When the (10-10) surface of hexagonal Ni4FeGd (space group P-6m2, no. 187) is calculated with RPBE, the N adsorption energy (RPBE) is -0.81 eV.
We ran RPBE on the (001) surface of tetragonal TiDySi (space group P4/nmm, no. 129) (slab: large) and found that its N adsorption energy (RPBE) is -0.92 eV.
When orthorhombic AgCaLi2 (space group Pnna, no. 52) is calculated with RPBE (remark: −0.94 eV on another face), the N adsorption energy (RPBE) is -0.27 eV.
When the (012) surface of monoclinic NiZr2P (space group P2_1/m, no. 11) is calculated with RPBE, the N adsorption energy (RPBE) is -1.71 eV, the O adsorption energy (RPBE) is -2.14 eV and the RPBE adsorption energy of N relative to that of O is 0.43 eV.
When the (010) surface of orthorhombic BaSi (space group Cmcm, no. 63) is calculated with RPBE, the N adsorption energy (RPBE) is -0.33 eV.
We ran RPBE on the (001) surface of tetragonal V2TiN (space group P4/nmm, no. 129) and found that its N adsorption energy (RPBE) is 1.30 eV.
We ran RPBE on Sc5AsS4 (space group Immm) and found that its N adsorption energy (RPBE) is 0.74 eV.
When the (102) surface of tetragonal Ga3Zn4La (space group P4/mmm, no. 123) is calculated with RPBE (remark: relaxed again to a volume 9% larger than its try's), the N adsorption energy (RPBE) is 0.01 eV.
When the (10-10) surface of hexagonal BiK3 (space group P6_3/mmc, no. 194) is calculated with RPBE (remark: relaxed again to a volume 14% larger than its try's), the N adsorption energy (RPBE) is 2.66 eV.
We ran RPBE on the (20-1) surface of Ba4Mg (space group C2/m) and found that its N adsorption energy (RPBE) is -1.44 eV.
We ran RPBE on the (221) surface of Fe5Ga3 (space group Cmmm) and found that its N adsorption energy (RPBE) is -0.23 eV.
We ran RPBE on the (001) surface of tetragonal Cd5Sr6 (space group I4/mmm, no. 139) and found that its N adsorption energy (RPBE) is 0.38 eV.
We ran RPBE on the (114) surface of tetragonal InCd3Pt4 (space group I4/mmm, no. 139) and found that its N adsorption energy (RPBE) is 1.66 eV.
We ran RPBE on the (110) surface of Fe2MnGe (space group Fm-3m) (remark: relaxed again into space group I4/mmm) and found that its N adsorption energy (RPBE) is -0.92 eV.
When the (11-21) surface of hexagonal AgTmSi (space group P-62m, no. 189) is calculated with RPBE, the N adsorption energy (RPBE) is -1.02 eV.
We ran RPBE on the (112) surface of TiFeP (space group Pnma) (slab: large) and found that its N adsorption energy (RPBE) is -1.69 eV.